Calculations on an O atom (bonded to 3 In and 1 Ga; 2.97 Å from the defect) at an O vacancy holding two H (charge +2; as one H on metal and a hydroxyl; the missing O was bonded to 2 In, 1 Ga and 1 Zn; nearest metals In at 1.6 Å, Ga at 2.4 Å, In at 2.5 Å, Zn at 2.8 Å and In at 3.7 Å) in amorphous indium gallium zinc oxide with an atomic ratio of In:Ga:Zn = 4:1:1 with HSE06 on r2SCAN geometries (remark: such values missed their lab check; a learned potential made the glass) yield a ¹⁷O quadrupolar coupling constant C_Q of 3.68 MHz. Calculations on Be-doped rock-salt MgO (4 Be replacing Mg in 16 formula units) (single SQS, (001) film under 0% biaxial strain, space group P1) with LDA (remark: not checked against measurements) yield a theoretical energy gap of 4.85 eV. With PBEsol + Boltzmann transport with a constant mean free path, we obtain for Y₃Rh₃Ga₈ (Immm, #71) (r2SCAN-relaxed structure, a < b < c) (remark: the same calculation in r2SCAN missed its lab check; the mean Hall coefficient's sign depends on the scattering that is assumed) a low-field ordinary Hall constant at 295 K for a field applied along the a direction (positive if hole-like) of -3.96 ×10⁻¹⁰ m³/C, a 295 K ordinary Hall coeff. (low field, B along b, − for electrons, + for holes) of 3.10 ×10⁻¹⁰ m³/C, an ordinary Hall resistivity per unit field ρ_H/B at 295 K for weak B along c (negative for electron-like conduction) of 3.10 ×10⁻¹⁰ m³/C and a direction-averaged ordinary low-field Hall coefficient R_H at 295 K (negative for electrons) of 0.749 ×10⁻¹⁰ m³/C. With scalar-relativistic PBE0, we obtain for an isolated system of one neutral tin atom and one neutral gold atom (pair energy minus the sum of the isolated-atom energies, lowest state found) (remark: not checked against measurements) an interaction energy at a separation of 0.4 Å of 8575.2 eV, an interaction energy at a separation of 0.45 Å of 5977.8 eV, an interaction energy at a separation of 0.5 Å of 4313.6 eV, an interaction energy at a separation of 0.6 Å of 2408.6 eV, an interaction energy at a separation of 0.7 Å of 1390.7 eV and an interaction energy at a separation of 0.8 Å of 825.5 eV. With RPBE ΔSCF on r2SCAN+rVV10 geometries, we obtain for an O atom (bonded to V) of gaseous trichlorooxovanadium (VOCl3) (isolated molecule) (remark: its lab check passed, but lacked some of these elements) an O 1s ionization potential (IP, relative to vacuum, aligned to one experimental line) of 538.32 eV and an E_B(O 1s) − E_B(O 1s of O bonded to 2 H in gas-phase H₂O) of -1.58 eV. With CCSD(T)//ωB97X-D3(BJ), we obtain for gaseous Ga(allyl)Me2 (name: (allyl)dimethylgallium) (remark: not checked against measurements) a vertical ionization energy of 8.53 eV, an adiabatic ionization energy (AIE) of 7.65 eV, an adiabatic electron affinity (AEA) of 0.13 eV and a vertical electron detachment energy of the anion of 0.85 eV. Calculations on the band of the Si-O stretch of OH bonded to Si (mixed with the motion of the slab's own bonds; bend of OH bonded to Si; the lower in wavenumber of 2 such; 3 modes per cell) at the reacting site after the step O-H* + HfCl4 → O-HfCl3* + HCl on amorphous SiO₂ slab bearing 4.1 OH per square nanometer of surface (computational cell 1.5 nm² in area) with PBEsol (remark: not checked against measurements; one small patch, and a learned potential made the glass; the product may have lower forms) yield an IR intensity per cell with the field normal to the surface of 58 km/mol. Calculations on an In atom (bonded to 5 O at 2.06 to 2.29 Å) in In-Zn-O in the amorphous phase (In:Zn at. ratio 1:3) (quenched sample no. 3, free of defects) with r2SCAN with semicore states (remark: such values missed their lab check, which had only other elements; a learned potential made the glass) yield a C_Q (e²qQ/h) of ¹¹⁵In of -205 MHz. Calculations on dissociation of adsorbed CH₃CO into CH₃C* and O* on Al-terminated RuAl(100) with rev-vdW-DF2 yield a length of the breaking C-O bond in the transition state of 2.32 Å, a modulus of the imaginary harmonic frequency of the transition structure on a rigid slab of 160 cm^-1, a net QTAIM charge on the adsorbate in the transition state of -2.62 e and a zero-point energy correction to the forward activation energy of -0.06 eV. Calculations on the complex formed by a B monovacancy and N-site C in c-boron nitride (global-minimum configuration found for each charge state) with DD-r2SCAN (remark: not checked against measurements) yield a defect relaxation volume in charge state -1 at E_F = E_VBM of 2.7 Å^3, a V_rel (q = -1, E_F = CBM) of 2.1 Å^3, a min. slope of formation energy vs. (001) biaxial tensile strain across orientational variants of the defect, q = -1, E_F = VBM of -159 meV/%, an upper bound over defect orientations of the formation energy change per unit tensile biaxial strain in the (001) plane, charge -1, Fermi level at VBM of -83 meV/%, a minimum ∂E_form/∂ε over orientations, uniaxial tension along [110] with lateral relaxation, charge state -1, Fermi level at E_v of -148 meV/% and a max ∂E_form/∂ε for [110] uniaxial stress, tension positive, maximum taken over orientations, charge state q = -1, ε_F = VBM of -2 meV/%. Calculations on the reaction CH3CH2OH* → CH3CHOH* + H* on Mo(110) with r2SCAN+rVV10//rev-vdW-DF2 (remark: not checked against measurements) yield a reaction energy with each species adsorbed separately of -0.54 eV. With HSE06, we obtain for F on O's site in amorphous In-Ga-Zn oxide (In:Ga:Zn = 4:2:3) (at an O site originally bonded to Ga at 1.88 Å, Zn at 2.05 Å, Zn at 2.06 Å, In at 2.41 Å, Fermi level at the conduction band minimum, against ½F2 and ½O2) (remark: a learned potential made the glass; not checked against measurements; one site in one model) a formation energy in charge state +1 of -0.42 eV and a formation energy in charge state -1 of 0.80 eV. With r2SCAN, we obtain for Ca-site As in calcium difluoride (Fm3̄m, #225) (remark: this charge state isn't settled) an As–Ca nearest-neighbour bond length for charge -5 of 2.89 Å and an off-center displacement of As (charge state -5) of 1.22 Å. With r2SCAN+rVV10, we obtain for a short-circuited TaN(111)/ZrO₂(001)/TaN(111) capacitor with a polar Pca2_1 film and Ta-terminated electrodes (abrupt-interface monodomain model, film of 8 cation planes numbered in the direction P points, TaN (rock salt) epitaxially strained to the film, P vs. cubic fluorite) (remark: not checked against measurements; an electrode reconstructed) a LDOS at E_F (cation plane 7) of 0.0072 per eV per cation and a LDOS at E_F (cation plane 8) of 0.17 per eV per cation. Calculations on an isolated system of one neutral sulfur atom and one neutral lutetium atom (b = 0 trajectory on the lowest electronic state found, as a function of relative translational energy) with scalar-relativistic Hartree-Fock (remark: not checked against measurements) yield a minimum approach distance at an energy of 1000 eV of 0.574 Å and a minimum approach distance at an energy of 3000 eV of 0.4048 Å. With optB88-vdW//rev-vdW-DF2, we obtain for the reaction Ir(EtCp)(chd)(g) + 29/2 O2(g) → Ir(s) + 13 CO2(g) + 11/2 H2(g) + 3 H2O(g) (chd: 1,3-cyclohexadiene) (remark: this method missed its lab check, putting depositions too far uphill) an electronic contribution to the reaction energy of -59.02 eV, a Gibbs free energy of reaction at 200 °C and 1 bar partial pressure of each gas of -62.99 eV, a Gibbs free energy of reaction at 300 °C and 1 bar partial pressure of each gas of -63.69 eV and a Gibbs free energy of reaction at 400 °C and 1 bar partial pressure of each gas of -64.41 eV. Calculations on the gas-phase ion-pair formation e⁻ + IrMe(CO)4 → IrMe(CO)3⁻ + CO⁺ + e⁻ with r2SCAN-D4//ωB97X-D3(BJ) (remark: not checked against measurements) yield a thermochemical threshold at 0 K of 13.50 eV. With rev-vdW-DF2//r2SCAN+rVV10, we obtain for the reaction Mo(CO)6 → Mo(CO)5* + CO* at a full inhibitor layer of butyl(dimethylamino)dimethylsilane (bound by SiMe2(nBu)(NMe2) → SiC8H20N* + ½ H2; 2.0 per nm²), less one molecule per cell, on bare W(110) (1.48 nm² cell) (remark: not checked against measurements; from a constrained structure, not a true saddle) a TS energy relative to separated reactants of -4.81 eV and a shift of the transition-state energy by the inhibitor, inhibited less uninhibited surface, each at its best site of 0.04 eV. Calculations on the complex formed by the Cu interstitial and Zn at a substitutional site in elemental silicon (charge +1, spin 1, about C3v symmetry, nucleus: Si with 1 Zn at 2.27 Å and 3 Si at 2.33 Å, 4.11 Å from the atom with the most spin) with DD-PBE0 on HSE06 geometries (remark: the ground state is unsure; probably depends on the cell's size) yield a Voronoi spin population of the atom of 0.015 electrons. With ωB97M-V//ωB97X-D3(BJ), we obtain for gaseous Mo(allyl) (name: (allyl)molybdenum) (remark: a ground state's spin is unsure) a Mo 5s component of the MO hosting the attached electron after geometry relaxation of the anion of 56 %, a Mo 4d component of the MO hosting the attached electron after geometry relaxation of the anion of 14 %, a C 2p component of the MO hosting the attached electron after geometry relaxation of the anion of 5 %, a proportion of the added electron's orbital lying outside the occupied shells of the free atoms at the optimized anion geometry of 21 % and an excess-electron orbital RMS radius (optimised anion) of 2.7 Å. Calculations on an O atom (bonded to 2 In and 1 Ga; 3.06 Å from the defect) at an O vacancy holding one H (charge -1; as H on metal; the missing O was bonded to 1 In, 2 Ga and 1 Zn; nearest metals Ga at 1.9 Å, Ga at 2.2 Å, In at 2.3 Å, Ga at 2.9 Å and Zn at 3.0 Å) in a-InGaZnO₄ (low density, 4.75 g/cc) with HSE06 on r2SCAN geometries (remark: such values missed their lab check; a learned potential made the glass; metals trap two of the electrons, and in HSE06 such forms are almost never as stable as charge +1) yield a ¹⁷O quadrupolar coupling constant C_Q of 6.51 MHz. Calculations on Ti_1 on Cu(110) with transition-state theory on PBEsol with r2SCAN+rVV10's prefactor (remark: the same calculation in r2SCAN+rVV10 missed its lab check on barriers; the adatom is metastable, as it's lower once it enters or rearranges the surface; the prefactor is assumed, and may be tenfold off) yield an adatom-surface atom exchange rate per path at 25 °C of 4.2e+10 s⁻¹ and an adatom-surface atom exchange rate per path at 100 °C of 9.6e+10 s⁻¹. With r2SCAN+rVV10, we obtain for (cyclopentadienyl)tris(dimethylamido)hafnium adsorbed on a full inhibitor layer of trimethoxy(propyl)silane (bound by Si(nPr)(OMe)3 + H* → SiC5H13O2* + CH4O; 2.5 per nm²), less one molecule per cell, on amorphous HfO₂ surface bearing 6.7 OH groups per nm² (1.19 nm² of surface per supercell) (remark: not checked against measurements; one patch of a glass that a learned potential made) an energy of molecular adsorption, with negative values meaning bound of -1.06 eV. With r2SCAN+rVV10, we obtain for a single Co atom on freestanding monolayer h-BN with a single B vacancy whose 3 rim atoms are exchanged for O (remark: this method missed its lab check) a binding strength at the deepest site, measured from the isolated atom (positive if bound) of 0.95 eV, a transition-state energy for penetration relative to the free atom of 1.10 eV, an energy relative to bulk Co at its deepest site of 3.94 eV, an energy at the through-sheet saddle point with respect to bulk cobalt of 5.99 eV, a relative energy of the deepest site (zero: adatom on pristine sheet) of -0.19 eV and an E_TS for penetration vs. adatom on the pristine sheet of 1.85 eV.